Calculated properties

TiTaCr4 (space group F-43m), Hf substituting for Ti, 1 in 4 | HSE | density of states within about 0.4 eV of the Fermi level 0.402 states/eV per atom
CaIn5Zn (space group P4/mmm) | optPBE-vdW | density of states within about 0.4 eV of the Fermi level 0.431 states/eV per atom
GaIr2SiY (space group P4/nmm) | HSE | density of states within about 0.4 eV of the Fermi level 0.411 states/eV per atom
BaCu2InS4 (space group I-42m) | BEEF-vdW | density of states within about 0.4 eV of the Fermi level 0.347 states/eV per atom
S3Se5Ta2W2 (space group P3m1) | r2SCAN+rVV10 | density of states within about 0.4 eV of the Fermi level 0.328 states/eV per atom
Mg5Sc6Al (space group Cmmm) | r²SCAN | density of states within about 0.4 eV of the Fermi level 0.885 states/eV per atom
Ag5In (space group P-62m) | r2SCAN+SOC | density of states within about 0.4 eV of the Fermi level 0.270 states/eV per atom
body-centered cubic Au, Rh_Au center, substituted fraction x = 1/32 | r²SCAN | density of states within about 0.4 eV of the Fermi level 0.340 states/eV per atom